Simulation summary

CaNiGaSi in R3m, no. 160 / r²SCAN / number of electrons in occupied 3d states per Ni atom 8.9 / centre of gravity of the occupied Ni 3d states with respect to the Fermi energy -2.19 eV / number of electrons in occupied 4s states per Ga atom 1.3 / centre of gravity of the occupied Ga 4s states with respect to the Fermi energy -6.22 eV / number of electrons in occupied 4p states per Ga atom 2.5 / centre of gravity of the occupied Ga 4p states with respect to the Fermi energy -3.03 eV
SrRhGe in P4/nmm, no. 129 / r2SCAN+rVV10 / modulus of rigidity 29.4 GPa / E-modulus 69.5 GPa / Poisson's ratio (μ) 0.18 / density 5.93 g/cc / bulk modulus under hydrostatic loading 23.5 GPa / universal anisotropy index (5G_V/G$_R$ + K$_V$/K$_R$ − 6) 3.8
Cm$_2$(C$_2$O$_4$)$_3$·6H$_2$O in P$\bar{1}$, no. 2 / r2SCAN+rVV10 / calculated lowest direct bandgap 3.46 eV
C$_4$H$_4$N$_4$O$_2$ in Pccn, no. 56 / r2SCAN+rVV10 / effective mass of electrons 4.80 m₀
CsCdInI$_4$ in P2$_1$/m, no. 11 / r2SCAN+rVV10 / cesium electric field gradient (V$_{zz}$) -2.10 ×10²¹ V/m² / electric field gradient asymmetry η at the cesium nucleus 0.76 / Cs NQCC (absolute value) 0.174 MHz / highest Cs NQR frequency 0.035 MHz / cadmium electric field gradient (V$_{zz}$) -3.01 ×10²¹ V/m² / electric field gradient asymmetry η at the cadmium nucleus 0.25
Y$_3$Al$_4$Sn$_2$ in C2/m, no. 12 / r²SCAN / tin electric field gradient (V$_{zz}$) -4.90 ×10²¹ V/m² / electric field gradient asymmetry η at the tin nucleus 0.18
NaSr$_3$Be$_3$(BO$_3$)$_3$F$_4$ in R3m, no. 160 / r²SCAN / compression modulus 83 GPa
LiSr$_4$B$_3$N$_6$ in Im$\bar{3}$m, no. 229 / HSE06 / calculated energy gap 3.2 eV
Cu$_2$Ti$_3$Sb(PO$_4$)$_6$ in R3, no. 146 / r2SCAN+U / band gap pressure coefficient -7.0 meV/GPa / calculated band gap volume deformation potential 0.82 eV / calculated slope of the minimum direct gap vs. ln(V/V$_0$) 0.25 eV / bulk modulus under hydrostatic loading 117 GPa
VCo4Al5 in P4/mmm / r²SCAN / mean atoms-in-molecules (AIM) charge on V 0.21 e / mean atoms-in-molecules (AIM) charge on Co -2.15 e / mean atoms-in-molecules (AIM) charge on Al 1.68 e
LaCe$_3$O$_4$Br$_4$ in Amm2, no. 38 / r2SCAN+rVV10 shifted to the HSE06 gap / RI at 589 nm (along a) 2.00 / refractive index along the b axis at 589 nm 2.00 / n (E ∥ c, λ = 589 nm) 1.96
Ag$_2$PdCl$_6$ in Pnnm, no. 58 / r²SCAN / average Bader volume per Ag atom 18.9 Å3 / average Bader volume per Pd atom 13.0 Å3 / average Bader volume per Cl atom 27.3 Å3
Y$_2$MnAlC in P4/mmm, no. 123 / r²SCAN / R at λ = 450 nm 50 % / R at λ = 550 nm 49 % / R at λ = 633 nm 48 % / R at λ = 650 nm 47 %
Rh$_7$Ga in Fm$\bar{3}$m, no. 225 / r²SCAN / formation energy from the elements -0.2 eV atom⁻¹
BaLu2Si3O10 in P21/m / r²SCAN / energy above the convex hull 0.0 meV per atom / atomization energy per atom 6.75 eV atom⁻¹ / density 5.75 g/cc
C$_{13}$H$_{12}$ClNO$_2$ in P$\bar{1}$, no. 2 / r2SCAN+rVV10 / compression modulus 11 GPa